Simulation summary

## C5Nb2Ta4(110) surface [C2/m, No. 12], 13.5 Å film
r²SCAN results
mean distance to the nearest neighbour: 2.107 Å
distance between the film's outermost nuclei: 12.45 Å
shortest distance between two atoms: 2.010 Å

## CaIn2Pd4, (100)-oriented film, about 8 Å thick (on the ordered crystal's own axes), with Ga for the outermost In
PBEsol results
mean distance to the nearest neighbour: 2.638 Å
height between the outermost atoms: 6.249 Å
distance from a replaced site to the nearest atom of the rest of the film: 2.544 Å

## AlAu2Ti(110) surface [Fm-3m, No. 225], 4.5 Å film
r²SCAN results
mean distance to the nearest neighbour: 2.676 Å
distance between the film's outermost nuclei: 2.538 Å
shortest distance between two atoms: 2.632 Å

## BaCoLa2(11-20) surface [R-3m, No. 166], 6.0 Å film
r²SCAN results
mean distance to the nearest neighbour: 2.837 Å
distance between the film's outermost nuclei: 5.381 Å
shortest distance between two atoms: 2.207 Å

## Al3CuRh2(101) surface [P4/mmm, No. 123], 11.2 Å film
r²SCAN results
mean distance to the nearest neighbour: 2.518 Å
distance between the film's outermost nuclei: 10.21 Å
shortest distance between two atoms: 2.456 Å

## AuCa2Sr(110) surface [P4mm, No. 99], 10.6 Å film
r²SCAN results
mean distance to the nearest neighbour: 3.246 Å
distance between the film's outermost nuclei: 8.360 Å
shortest distance between two atoms: 2.972 Å

## CdSeTe2Zn2(100) surface [I-4m2, No. 119], 6.4 Å film
HSE06 results
mean distance to the nearest neighbour: 2.574 Å
distance between the film's outermost nuclei: 4.860 Å
shortest distance between two atoms: 2.428 Å

## Sc3AsTe [P21/m], (100) surface, 6.4 Å film
r²SCAN results
mean distance to the nearest neighbour: 2.755 Å
distance between the film's outermost nuclei: 5.151 Å
shortest distance between two atoms: 2.680 Å

## In2La3Zn(10-10) surface [P-3m1, No. 164], 9.4 Å film
r²SCAN results
mean distance to the nearest neighbour: 3.222 Å
distance between the film's outermost nuclei: 7.555 Å
shortest distance between two atoms: 3.162 Å

## BiHfMg, (100)-oriented film, about 11 Å thick ({110} on the underlying tetragonal axes), with Hg for the outermost Mg
PBEsol results
mean distance to the nearest neighbour: 2.973 Å
height between the outermost atoms: 9.176 Å
distance from a replaced site to the nearest atom of the rest of the film: 3.018 Å

## Ir2Si(010) surface [Pnma, No. 62], 4.0 Å film
r²SCAN results
mean distance to the nearest neighbour: 2.408 Å
distance between the film's outermost nuclei: 2.050 Å
shortest distance between two atoms: 2.400 Å

## Mo2TaW(110) surface [P4/mmm, No. 123], 4.5 Å film
r²SCAN results
mean distance to the nearest neighbour: 2.590 Å
distance between the film's outermost nuclei: 2.138 Å
shortest distance between two atoms: 2.560 Å